crystal & space group & system & functional & theoretical band gap [eV] & lab value \\
\hline
alpha-niobium dioxide & - & - & evGW0 & 1.4 & band gap 0.88 eV \\
MgSn7Nb8O28 & #5 & start: r²SCAN & GW (G0W0 from r2SCAN) & 3.7 & - \\
scandium dioxide & #12 & - & DD-r2SCANH & 6.2 & - \\
Y36NbW5O72 & P-1 & - & HSE06 & 0.0 & - \\
Cu2Ga2Te3S & #5 & - & DD-r2SCANH with spin-orbit coupling & 1.2 & - \\
yttrium selenate & #60 & - & r²SCAN & 5.0 & - \\
Mn3Ga2O8 & #12 & - & r2SCAN+U & 1.6 & - \\
BaAu2SiSe4 & I222 & - & HSE06 & 1.4 & - \\
CsBiMgSe3 & #11 & - & HSE06 & 2.2 & - \\
YWN3 & C2/c & - & r²SCAN & 2.7 & - \\
Pt4Ag5 & #139 & - & r²SCAN & 0.0 & - \\
Li2SrSe2 & P-3m1 & - & DD-r2SCANH with spin-orbit coupling & 4.5 & - \\